First-principles data

| compound | space group | functional | colour CIELAB (L*) | colour CIELAB (a*) | colour CIELAB (b*) | colour CIELAB (C*) |
|---|---|---|---|---|---|---|
| rhombohedral La8Sn3Te4S | R-3m | r2SCAN+rVV10 | 66 | -2 | 4 | 5 |
| tetragonal HoOs2Si2 | I4/mmm | DFT (r2SCAN) | 67 | 2 | 1 | 2 |
| tetragonal Sc3RhGa2 | P4/mmm | DFT (r2SCAN) | 79 | 1 | 4 | 4 |
| hexagonal ScNi2In | P6_3/mmc | DFT (r2SCAN) | 73 | 1 | 1 | 1 |